Formula  Space group  Theory  Result
CsAc3Sb2Te2  R-3m  r2SCAN+rVV10  bulk modulus 36 GPa
tin tetrafluoride (SnF4)  I4/mmm  TASK  calculated TASK lowest direct band gap minus fundamental band gap 0.21 eV
In12Ga11Si2P23  P3m1  r2SCANh  calculated bandgap 0.4 eV
Zr2Ge2SbTe  P4/nmm  r2SCAN  ρ_calc 7.43 g/cm3; cohesive energy per atom 4.74 eV per atom; DOS(E_F) 0.288 per eV per atom
ScZrCdB3  P-3m1  r2SCAN  formation energy per atom -0.8 eV per atom
Ba3SrZrW3O6N6  Cc  r2SCAN+rVV10  net magnetic moment μ 0.0 μB/atom
B2 MgAu  Pm-3m  r2SCAN  bulk modulus 93 GPa
Na4Mg4CoBi3  C2/m  r2SCAN  modulus of rigidity 13 GPa; tensile modulus 32 GPa